formula & symmetry & functional & ΔE$_f$ [eV per atom] \\
\hline
Cd$_2$Ni$_3$W & P4/mmm & MS0 & 0.11 \\
Rh3Ir & Pm-3m & optB86b-vdW & -0.01 \\